r2SCAN+DMFT at 600 K gives the barium lanthanum vanadium oxide BaLaV2O6 (#123) (double counting: following, bands: r2scan, kelvin: 600) a DMFT magnetic-ion character of the band-edge states (lesser of the two edge values, 0 if there is no gap or a broad band defines it) of 0.00 %.
r2SCAN+DMFT at 600 K with a fixed double counting predicts that ZnRu12Fe4V6Ta2Ge7 (#216) (double counting: fixed, bands: r2scan, kelvin: 600) has a DMFT magnetic-ion character of the band-edge states (lesser of the two edge values, 0 if there is no gap or a broad band defines it) of 0.00 %.
r2SCAN+DMFT at 600 K with a fixed double counting gives the Fe-Co-Rh compound Fe6CoRh5 (#71) (double counting: fixed, bands: r2scan, kelvin: 600) a DMFT magnetic-ion character of the band-edge states (lesser of the two edge values, 0 if there is no gap or a broad band defines it) of 0.00 % and an average long-lived magnetic moment of the Fe atoms from DMFT of 2.72 Bohr magnetons.
PBEsol+DMFT at 600 K with U = 4.1 eV and a fixed double counting predicts that Ti15CrAl16 (P4/mmm) (u: 4.1, double counting: fixed, bands: pbesol, kelvin: 600) has a DMFT magnetic-ion character of the band-edge states (lesser of the two edge values, 0 if there is no gap or a broad band defines it) of 0.00 %.
PBEsol+DMFT at 600 K with a fixed double counting predicts that the magnesium rhodium antimonide Mg5Rh6Sb (#71) has a DMFT magnetic-ion character of the band-edge states (lesser of the two edge values, 0 if there is no gap or a broad band defines it) of 0.00 %.
r2SCAN+DMFT at 600 K with U = 7.2 eV and a fixed double counting gives the Ni-Pd-Au compound NiPd3Au7 (#8) (u: 7.2, double counting: fixed, bands: r2scan, kelvin: 600) a DMFT magnetic-ion character of the band-edge states (lesser of the two edge values, 0 if there is no gap or a broad band defines it) of 0.00 %.
PBEsol+DMFT at 600 K predicts that MnB4O7 (manganese(II) tetraborate) (#31) (double counting: following, bands: pbesol, kelvin: 600) has a DMFT magnetic-ion character of the band-edge states (lesser of the two edge values, 0 if there is no gap or a broad band defines it) of 14 %.
r2SCAN+DMFT at 600 K predicts that monoclinic molybdenum(IV) oxide (#14) (double counting: following, bands: r2scan, kelvin: 600) has a DMFT magnetic-ion character of the band-edge states (lesser of the two edge values, 0 if there is no gap or a broad band defines it) of 0.00 %.